At the ωB97X-D3(BJ) level, gaseous ZrCl2⁺ (doublet, cation of: zirconium dichloride) shows a harmonic wavenumber (mode 1 of 3 in ascending order) of 92 cm-1, a harmonic wavenumber (mode 2 of 3 in ascending order) of 462 cm-1 and a harmonic wavenumber (mode 3 of 3 in ascending order) of 482 cm-1.
At the r2SCAN+rVV10 level, cation-deficient wurtzite ZnO with 4.17% of cation sites vacant to compensate Ge on 4.17% of cation sites (no applied stress, one SQS realization with cell contents Zn44Ge2O48) shows an effective coordination number of Zn of 3.9, a mean bond length of Zn of 1.963 Å, an effective coordination number of Ge of 3.9, a mean bond length of Ge of 1.771 Å, an effective coordination number of O of 3.7 and a mean bond length of O of 1.948 Å.
At the optB88-vdW//r2SCAN+rVV10 level, the reaction OH* + CF3C2H4SH → C3H4F3S* + H2O on OH-terminated amorphous Al2O3 (7.2 OH nm⁻²) (simulation cell cross-section 1.11 nm²) (remark: not checked against measurements; one patch of a glass that a learned potential made; the slab has a lower form) shows a reaction energy (from the separated reactants to the adsorbed products) of -0.96 eV, a reaction energy (from the separated reactants to the separated products) of -0.08 eV and a desorption energy of the gaseous product of 0.89 eV.
According to r2SCAN meta-GGA, Mg segregated at the Σ5 (310)[001] symmetric tilt grain boundary in fcc Cu (solute swapped for a Cu atom 2.7 Å from the plane of the boundary, one per 0.81 nm² of boundary area) (remark: this method missed its lab check) has a segregation energy from a substitutional site in bulk Cu (negative if bound) of -0.08 eV.
According to B2GP-PLYP-D3(BJ)//ωB97X-D3(BJ), the gas-phase dissociative electron attachment e⁻ + GaMe2(tBu) → GaMe(tBu)⁻ + CH3 (remark: not checked against measurements) has a thermochemical threshold energy at 0 K of 2.06 eV.
According to HSE06 on r2SCAN geometries, an In atom (neighbours O at 2.01, 2.02, 2.16 and 2.63 Å; nearest metal Ga at 2.81 Å; 2.08 Å from the defect) at an O vacancy (charge +1; the missing O was bonded to 2 In and 1 Ga; nearest metals Ga at 1.8 Å, In at 2.1 Å, Zn at 3.3 Å, In at 3.5 Å and In at 3.7 Å) in amorphous InGaZnO4 of low density (4.75 g/cm³) (remark: a learned potential made the glass; this form is never the stable one in HSE06) has a net s spin on the atom (in its PAW sphere) of 0.052 electrons, a net p spin on the atom (in its PAW sphere) of 0.060 electrons and a net d spin on the atom (in its PAW sphere) of 0.014 electrons.
At the DFT-LDA level, tetragonal (P42/nmc) HfO2 with La on 6.25% of the cation sites and compensating vacancies on 1.56% of the O sites (stress-free, one quasi-random Hf30La2O63 cell) (remark: not checked against measurements; the tetragonal cell is distorted, and is tetragonal only on average) shows a mean optical permittivity of 5.16.
According to r2SCAN meta-GGA, H segregated to the coincidence interface between Ir(111) and Ti(0001) (solute coverage 1 atom per 1.02 nm², 16:13 coincidence cell, 13.9° rotation, Ti strained 2.7% and 2.7%) (remark: not checked against measurements; an idealized interface, with no sites tried inside the Ti; the interface's composition is only metastable; a lower structure may exist; the conductor would break within itself first) has a free-surface segregation energy from an interstitial site in bulk Ir (negative if bound) (solute on the Ti fracture surface) of -2.23 eV.